SrScF5 (space group Immm, no. 71) by DFT (r2SCAN) → electron effective mass me* along the a direction 1.4 m0, me* along b 26 m0
K2Ni3PdF12 (space group R-3m) by r2SCAN+U → electron effective mass in the ab plane 14 m0, effective electron mass in the c direction 4.7 m0